Calculated properties

monoclinic AuZn₃Ga (P2₁) / DFT-r2SCAN / mean net atomic charge of Au from Bader analysis -0.93 e / mean net atomic charge of Zn from Bader analysis 0.26 e / mean net atomic charge of Ga from Bader analysis 0.14 e